1. Ge(111) capped by a monolayer of H, one on each topmost Ge, etch step Br2(g) → Br (on a further Ge) + Br (on the site's own Ge), with the surface's Ge-Ge and Ge-Ge (the named bond) parted (the first reaction of Br2 near the Ge-Ge back bond of (*Ge)2GeBr2; once the site has reacted with 1 HBr), 1.25 nm² slab cell: r2SCAN+rVV10 (remark: this method missed its lab check on barriers; a lower path may exist; another bond may react more easily) activation energy Ea, referenced to the adsorbed state 0.75 eV, apparent activation barrier relative to the separated reactants 0.27 eV, activation energy of the reverse reaction 0.39 eV
2. PtAl2 (Fm-3m), vacancy-mediated Ge diffusion, Al-site substitutional–vacancy pair, vacancy also on the Al site: RPBE on r2SCAN geometries (remark: the same calculation in r2SCAN missed its lab check) activation energy of diffusion at a fixed vacancy concentration 0.93 eV
3. carbon vacancy close to the interface between an Al2O3 overlayer and 4H-SiC(0001), Al2O3 on silicon-face (0001) 4H-SiC, site in the SiC 1.4 Å away from interface 1, with 4 nearest-neighbour Si: HSE06 (remark: one site in one model; the defect moves or rebonds away from this site; this method missed its lab check) Hubbard U of the defect level, U_eff, with q = +1 as the middle charge state -0.32 eV, Hubbard U of the defect level, U_eff, with q = 0 as the middle charge state 1.32 eV
4. α-cristobalite SiO2(101) with 4.9 Q³ silanols/nm², C atom (in C4H9O2Sb; bonded to 2 H, O and C) of the adsorbed product of the step O-Sb(OEt)2* + H → O-Sb(OEt)(OCHMe)* + H2 (earlier: Sb(OEt)3 binds at O-H and loses OEt as EtOH), surface coverage 0.61 nm⁻²: r2SCAN on r2SCAN+rVV10 geometries (remark: the product may have lower forms; less sure, as electrons probably drifted into a level that the hole pulls down) final-state Bader charge of C, including the core-hole charge -0.56 e, screening electrons gained by the adsorbate with the core hole (Bader count, which overstates charge transfer) 0.10
5. β-Si3N4(0001) passivated by 6.0 NH2 and 6.0 NH per nm², etch step (*N)2SiF2 + HF(g) → (*N)SiF3 + *NH (HF breaking the Si-N back bond; once the site has reacted with 1 HF; the site also has a dative bond to *NH2), 1.50 nm² slab cell: RPBE//r2SCAN+rVV10 (remark: not checked against measurements) pre-reaction adsorption energy, negative for a bound state -0.55 eV, energy of reaction, separated reactants to product -0.46 eV
6. a-In–Ga–Zn–O with cation ratio In:Ga:Zn = 1:2:1, In atom (bonded to 5 O at 2.04 to 2.35 Å), defect-free, melt-quenched sample 5: HSE06 on r2SCAN geometries (remark: such values missed their lab check, which had only other elements; a learned potential made the glass) ¹¹⁵In quadrupolar coupling constant C_Q 385 MHz
7. Ta in the Cu (fcc) Σ7 (111) twist grain boundary, with 0.86 solute atoms per square nanometre: r2SCAN (remark: this method missed its lab check) segregation energy at the most favorable segregation site, referenced to the lowest-energy bulk Cu site (negative means segregation is favorable) -0.34 eV
8. an extra Mg atom in amorphous silicon oxycarbide with 9% C and no H, mean over cells' lowest sites: PBEsol on r2SCAN geometries (remark: not checked against measurements; the glass is a bond-switching model; a charge between them is left out, as it didn't stay on the guest) trap level Et − Ev (0/2+) 2.23 eV
9. SiCl* on Si-terminated tetragonal WSi2(112) with O* preadsorbed at 12.9 nm⁻², slab cell with a surface area of 1.24 nm²: r2SCAN+rVV10//rev-vdW-DF2 (remark: the same calculation in rev-vdW-DF2 missed its lab check on clean surfaces; the surface itself rearranges; the layer rearranges into a higher form than its reference, and a lower one may exist; an adsorbed state may be short-lived; may include a further rebuilding of the surface) formation energy taking SiH4(g), HCl(g) and H2(g) as reference states -0.65 eV, shift in adsorption energy vs. the clean surface (positive if weaker) 0.51 eV
10. reaction Ru(cymene)(tmm)* → Ru(cyclo[C(CH(CH3)2)CHCHC(CH2)CHCH])(tmm)* + H* on Ru(0001) precovered with 7.5 CO per nm², 1.59 nm² cell, cymene: p-cymene, tmm: trimethylenemethane: harmonic transition-state theory on optB88-vdW//rev-vdW-DF2 (remark: the same calculation in rev-vdW-DF2 missed its lab check on clean surfaces' barriers; any barrier to entering the layer is left out; may be too fast, as any rise to the separated fragments isn't counted) base-10 logarithm of the reaction probability per incident gas molecule at 300 °C, if not blocked by the layer 0.0
11. transition state of the gas-phase ligand exchange Rh(EtCp)(cod) + AlCl3 → Rh(cod)Cl + Al(EtCp)Cl2, singlet path, step 1 of 2; cod: 1,5-cyclooctadiene: ωB97X-D3(BJ) magnitude of ν_imag 64 1/cm, sum of Hirshfeld atomic charges Σq over the fragment from reactant 1 0.37 e
12. amorphous HfO2 with 6.7 OH per nm², surface Hf atom (bonded to 6 O, and to Cl of the adsorbate; 3.1 Å below the adsorbate-free surface's top heavy atom) beside intact adsorbed Si2Cl6, coverage 0.84 per nm²: r2SCAN+rVV10 (remark: one small patch, and a learned potential made the glass; at best metastable, as a reacted form is lower) shortest Hf–O bond length 2.05 Å, maximum bond distance r_max(Hf–O) 2.22 Å, Hf–Cl(ads) bond length 2.67 Å
13. a free-standing (010) film of 6 cation layers cut from polar orthorhombic (Pca21) Hf0.5Zr0.5O2, polar axis c, Hf and Zr in alternate planes, with 4 H2O taken up on each face per 27 Å² cell: HSE06 on r2SCAN+rVV10 geometries (remark: not checked against measurements) relative energy ΔE taking the bulk m-phase (P21/c) and isolated H2O at 0 K as zero -118.6 meV per cation
14. the reactant complex of the gas-phase oxidative addition NiCl2 + H2S → NiH(SH)Cl2, triplet: ωB97X-D3(BJ) r(S–H) of the scissile bond 1.34 Å, S–H Mayer BO (bond cleaved in the reaction) 0.96, Ni–S separation for the bond created by the reaction 2.36 Å, Mayer bond order (MBO) of the Ni–S bond created during the reaction 0.54, Ni–H separation for the bond created by the reaction 2.87 Å, Mayer bond order (MBO) of the Ni–H bond created during the reaction 0.00
15. amorphous ternary oxide containing indium and gallium in a mole ratio of 1 to 5, Ga atom (bonded to 5 O; 3.85 Å from the defect) at interstitial H (charge -1; as a hydroxyl; nearest metals Ga at 2.6 Å, In at 2.7 Å, Ga at 2.8 Å, Ga at 3.1 Å and Ga at 3.2 Å): r2SCAN (remark: not checked against measurements; a learned potential made the glass; metals trap two of the electrons, and in HSE06 such forms are almost never as stable as charge +1; includes a lasting rearrangement of the glass; without the cell's charged background, about 0.2 eV higher per unit of positive charge; with the core hole its sign may differ) Ga 1s binding energy shift in the initial-state approximation, relative to the Ga mean in the pristine film -0.14 eV, Ga 1s binding energy shift in the initial-state approximation, relative to the same atom without the defect 0.05 eV
16. SiI3CH3(ads) → CH3(ads) + SiI3(ads) on HfSi(210) (Si termination, cell axes b < c < a): r2SCAN+rVV10//rev-vdW-DF2 (remark: not checked against measurements; an adsorbate has partly split) energy change of the surface reaction, each species adsorbed on its own 0.27 eV
17. aqueous cleavage of the Si-O bond of Si(C(CH3)3)(OH)2-OSiH3 (a cluster model of a low-k film or a silane's monolayer) by acid hydrolysis with H3O⁺, associative pathway, 3 additional explicit waters, etchant concentration 1 mol/L: LC-ωPBE-D3(BJ)/SMD//B3LYP-D4 (remark: this method missed its lab check; probably too high, as the hydronium must stay beside the bond) overall free-energy barrier ΔG‡ (25 °C, largest climb from the reactants or any earlier minimum) 105.9 kJ mol⁻¹, log10 of the per-bond transition state theory rate in s⁻¹ at 25 °C in 1 M etchant -5.8
18. bond scission of adsorbed CF4 that gives CF3* and F* on iridium (100): RPBE//rev-vdW-DF2 transition-state energy relative to the adsorbed reactant 2.07 eV, TS energy vs. gas-phase reactant 2.14 eV
19. amorphous ternary oxide containing gallium and zinc in a mole ratio of 1 to 1, O atom (bonded to 2 Ga and 1 Zn; 3.23 Å from the defect) (the higher in shift of 2 such) at an O vacancy with one H 2.4 Å away (charge -1; as H on metal; the missing O was bonded to 1 Ga and 2 Zn; the metals nearest to the vacant site are Ga at 1.4 Å, Zn at 1.6 Å, Zn at 1.7 Å, Ga at 3.3 Å and Ga at 3.4 Å): r2SCAN (remark: not checked against measurements; a learned potential made the glass; metals trap two of the electrons; without the cell's charged background, about 0.2 eV higher per unit of positive charge; with the core hole its sign may differ) O 1s binding energy shift in the initial-state approximation, relative to the O mean in the pristine film 0.30 eV, O 1s binding energy shift in the initial-state approximation, relative to the same atom without the defect -0.08 eV
20. NH3-facilitated water attack on cluster-modeled SiGe (SiH(GeH3)2-GeH3) with Si-Ge bond rupture in an aqueous medium, with 3 extra water molecules treated explicitly, 1 mol L⁻¹ etchant, direct pathway involving no adduct: ωB97M-V/SMD//B3LYP-D4 (remark: this method missed its lab check) electronic energy of the reactant complex relative to the isolated reactants -30.3 kJ mol⁻¹, electronic energy of the first transition state relative to the separated reactants (Si-O forms, Si-Ge breaks and H transfer) 33.9 kJ/mol, ΔE_elec(separated reactants → IM, bond cleaved, new group on the centre) -5.3 kJ mol⁻¹, electronic energy of the hydrogen-transfer transition state (TS2) referenced to the infinitely separated reactants 23.2 kJ mol⁻¹, relative electronic energy of the product complex (separated reactants set to zero) -71.5 kJ mol⁻¹
21. Cl transfer to the surface (AlCl3* → AlCl2* + Cl*) on the Al-terminated RuAl(100) slab with a preadsorbed F layer of 13.0 atoms nm⁻², surface cell area 1.07 nm²: rev-vdW-DF2 (remark: this method missed its lab check on clean surfaces' barriers; the barrier may be too high, as the path starts above the reactants' lowest state; the saddle has no imaginary mode on a rigid slab; the surface itself rearranges; the layer rearranges into a higher form than its reference, and a lower one may exist; it binds differently on the clean surface; the clean surface's value is doubtful) ETS(covered) − ETS(clean), both relative to the gas phase 0.86 eV
22. (10-14) CoCl2, reaction Co(OH)* + Cl* → Co vacancy + CoCl(OH)(g) at a top Co atom (originally bonded to 5 Cl), 1.49 nm² slab cell: rev-vdW-DF2//r2SCAN+rVV10 (remark: not checked against measurements) energy change on desorption of the etch product 2.42 eV
23. amorphous ternary oxide containing indium and zinc in a mole ratio of 1 to 2, O atom (bonded to 2 In and 2 Zn at 1.98 to 2.24 Å), defect-free, melt-quenched sample 6: r2SCAN (remark: such values missed their lab check; a learned potential made the glass) nuclear quadrupole coupling constant C_Q of ¹⁷O 2.42 MHz, EFG asymmetry parameter η 0.52
24. bare Mo(100) slab, recoil ejection of Mo from the surface, topmost Mo, 9-fold coordinated to Mo atoms of the surface, recoiling along the outward normal with an initial 6.766 eV, lateral cell area 0.79 nm², 0 K, single MD trajectory: r2SCAN molecular dynamics strongest attractive force pulling the molybdenum atom back towards the surface 3.39 eV/Å, outward normal displacement of Mo at peak force 0.46 Å, polar emission angle as the Mo comes clear of the surface 29 deg, E_kin,∥(Mo) on clearing the surface 0.10 eV, kinetic energy of the substrate when Mo clears the surface 0.27 eV, Δr_max of the slab atoms as the ejected Mo comes clear 0.30 Å